r²SCAN+rVV10 gives Mn2Cl2BrI (space group Cm) a theoretical maximum gap around the Fermi energy of 2.084 eV and a theoretical ε(lowest unoccupied) − ε(highest occupied) of 2.084 eV. r²SCAN predicts that Hf substituting for Zr (14-fold site) in Zr3AlN (space group Cmcm) (8.33% Hf) has a unit cell dimension a of 3.367 angstrom, a cell parameter along the b axis of 11.54 angstrom, a c-axis length of 8.964 angstrom, a mean dopant-site bond length (CN = 2) of 2.272 angstrom and a ΔV/V (per-atom volumes) of -0.431 %. HSE predicts that CuSbS3 (space group C2/m, no. 12) has an E_form of -0.09 eV atom⁻¹. HSE03+SOC gives a two-dimensional crystal of germanium telluride (GeTe) (space group P3m1, no. 156) (3 layers) (remark: doubtful: this k-mesh is coarse for a metal) an EA of 4.44 eV. Measurements on GeTe (R3m) find an electron affinity of 4.2 eV (2e+20 carriers per cm³, from Al-Al2O3-GeTe junction, tunnelling). BEEF-vdW gives AlPtW4Nb2 (space group Pm, no. 6) an E_form of -0.10 eV atom⁻¹. PBEsol+D3(BJ) gives a neutral As interstitial in InAl5As6 (space group C2) (48-atom cell, from the pure elements) (remark: doubtful: it includes the strain energy of another functional's geometry) a defect formation enthalpy ΔHf of 2.63 eV. HSE predicts that InPd2La2 (space group P4/mbm, no. 127) has a theoretical energy gap of 0.00 eV. SCAN+rVV10 predicts that V_Au⁰ in Au3NiAs8 (space group R-3, no. 148) (24-atom cell) has a density of states within about 0.4 eV of the Fermi energy of 0.376 states/eV per atom. mBEEF predicts that a two-dimensional crystal of Ga3In3SeTe5 (space group Cm, no. 8) (1 layer) (remark: doubtful) has an ionization potential (IP) of 5.48 eV. mBEEF predicts that Zr4Co3NiGe4 (space group I-42m) (remark: doubtful: it includes the strain energy of another functional's geometry) has an E_form of -0.78 eV atom⁻¹. r²SCAN+D3(BJ)-ATM+SOC gives a (100)-oriented Sc5Sb4S surface (space group I4/mmm, no. 139) (8.1 Å film) an E_vac − EF of 3.93 eV. r²SCAN gives a (100)-oriented W5Ta surface (space group C2/m, no. 12) (4.8 Å film) a mean nearest-neighbor separation of 2.627 angstrom, an extent of the slab's atomic coordinates along the surface normal of 2.984 angstrom and a shortest interatomic contact of 2.586 angstrom. rVV10 gives a two-dimensional crystal of BiSb2GaSe6 (space group Cm, no. 8) (3 layers) a mean nearest-neighbor separation of 2.684 angstrom, a thickness excluding van der Waals radii of 26.96 angstrom and a mean layer spacing of 9.820 angstrom. GGA-PBEsol predicts that AlRuVTa (space group F-43m, no. 216) (remark: doubtful: the moment doesn't fit the electron count, so bands are partly filled on this k-mesh) has a density of states within about 0.4 eV of the Fermi energy of 0.477 states/eV per atom, a spin polarisation in the vicinity of the Fermi level of -3.05 % and a maximum local spin moment of 1.974 μB. GGA-PBEsol gives Pd4Cr (space group I4/m, no. 87) (remark: not the ground state) a mean atomic volume of 14.3 Å³ per atom. AM05 gives Al4NiPt4Ru3 (space group Cm, no. 8) a density of states within about 0.4 eV of the Fermi energy of 0.750 states/eV per atom. HSE gives Hf_Pt⁰ (site 2 of 2) in Pt4HfScSi2 (space group Amm2, no. 38) (32-atom cell, from the pure elements) (remark: doubtful: it includes the strain energy of another functional's geometry) a defect formation enthalpy ΔHf of 2.22 eV. HSE gives F_i⁰ in K4H2ClBr (space group P2/m, no. 10) (32-atom cell) a theoretical maximum gap around the Fermi energy of 3.008 eV, a theoretical ε(lowest unoccupied) − ε(highest occupied) of 1.099 eV and a net spin magnetic moment per cell of 1 μB. rVV10 gives a two-dimensional crystal of TiZr3Se8 (space group R-3m, no. 166) (2 layers) an EA of 5.52 eV. HSE06+D3(BJ) gives Sb_Ta in Sn3TaS7Se (space group P3m1, no. 156) (1 in 4) (remark: doubtful: it includes the strain energy of another functional's geometry) an energy of substitution of 1.72 eV. PBEsol+DMFT gives CoRb2S2 (space group Ibam, no. 72) (remark: not the ground state) a maximum long-time d-shell magnetic moment in the paramagnetic phase of 2.152 μB and a largest unscreened (instantaneous) d-shell local moment of 2.284 μB. B3LYP gives Al_Ga in hexagonal GaInO3 (12.5% Al) a theoretical maximum gap around the Fermi energy of 3.481 eV and a theoretical ε(lowest unoccupied) − ε(highest occupied) of 3.481 eV. As measured, undoped GaInO3 (β-Ga2O3 type, C2/m) has a band gap of 3.3 eV (approximate). HSE predicts that V substituting for Mo in SrMoO4 (space group P21/c) (1 in 4) has a theoretical maximum gap around the Fermi energy of 3.292 eV, a theoretical ε(lowest unoccupied) − ε(highest occupied) of 2.406 eV, a net spin magnetic moment per cell of 1 μB and a maximum local spin moment of 0.778 μB. SCAN gives SnMgKRbTe4 (space group I222, no. 23) (remark: doubtful: it includes the strain energy of another functional's geometry) an energy of mixing ΔE_mix (reference states: K2MgSnTe4 and Rb2MgSnTe4, both in space group I-42m) of 2.270 meV/atom.